First-principles data

We ran r²SCAN+rVV10 on tetragonal Ti<sub>4</sub>MoCo<sub>3</sub> in P4/mmm and found that its average DOS within approximately ±0.2 eV of the Fermi level is 0.900 states/eV per atom. When a (311)-oriented surface of L12 TaIr<sub>3</sub> in Pm-3m (5.9 Å slab) is calculated with DFT-HSE06, the average DOS within approximately ±0.2 eV of the Fermi level is 0.803 states/eV per atom. We ran r²SCAN+rVV10 on the (110) surface of Co2NiGa3 in P4/mmm (5.9 Å film) and found that its average DOS within approximately ±0.2 eV of the Fermi level is 0.806 states/eV per atom. We ran GAM on Pt5Pd in P4/mmm and found that its average DOS within approximately ±0.2 eV of the Fermi level is 1.977 states/eV per atom. When a (11-20)-oriented surface of trigonal BaYZn<sub>2</sub>Ge<sub>2</sub> in P-3m1 (8.5 Å slab) is calculated with DFT-r2SCAN, the average DOS within approximately ±0.2 eV of the Fermi level is 0.665 states/eV per atom. We ran DFT-PBEsol on Ti2GeN in R-3m and found that its average DOS within approximately ±0.2 eV of the Fermi level is 0.620 states/eV per atom, its mean Fermi velocity ⟨v<sub>F</sub>⟩ is 4.107 10⁵ m/s, its shear modulus (VRH average) is 54.18 GPa, its Hill Young's modulus E<sub>H</sub> is 147.2 GPa, its c<sub>11</sub> is 251.5 GPa and its c<sub>12</sub> is 138.7 GPa. When a (100)-oriented surface of tetragonal triiron aluminide in I4/mmm (10.0 Å slab) is calculated with DFT-HSE06 (remark: doubtful: the run may have ended in a false, metastable or unconverged electronic or spin state), the average DOS within approximately ±0.2 eV of the Fermi level is 0.263 states/eV per atom and the spin polarization near the Fermi level is -20.23 %. When tetragonal V<sub>3</sub>Cr<sub>5</sub> in P4/mmm is calculated with HISS, the average DOS within approximately ±0.2 eV of the Fermi level is 0.476 states/eV per atom. We ran DFT-PBEsol on a (010)-oriented surface of monoclinic Hf<sub>2</sub>Ti<sub>3</sub>Ge<sub>4</sub> in P2<sub>1</sub>/c (6.8 Å slab) and found that its average DOS within approximately ±0.2 eV of the Fermi level is 0.954 states/eV per atom. We ran DFT (LDA) on a film with its surfaces parallel to the (110) planes of CaYIr (~7 Å thick, outermost Ca replaced by La) and found that its average DOS within approximately ±0.2 eV of the Fermi level is 1.159 states/eV per atom. We ran DFT-PBEsol on a film with its surfaces parallel to the (100) planes of Ti<sub>2</sub>Pd<sub>2</sub>In (thickness t ≈ 11 Å (ordered-cell indices), Cu substitution at the outermost Pd sites) (remark: doubtful: the cells may be in different spin or electronic states, so their differences needn't come from the stated change) and found that its average DOS within approximately ±0.2 eV of the Fermi level is 1.049 states/eV per atom. We ran DFT-PBEsol on a (110)-oriented surface of cubic FeCoGaSi in F-43m (3.9 Å slab) and found that its average DOS within approximately ±0.2 eV of the Fermi level is 1.129 states/eV per atom, its spin polarization near the Fermi level is -55.42 % and its maximum local spin moment is 1.844 μ_B.